Compound, Symmetry, Theory, Electronic density of states near the Fermi level (within about 0.4 eV) [states/eV per atom]
Sc5AsSe4, Immm, LDA, 0.571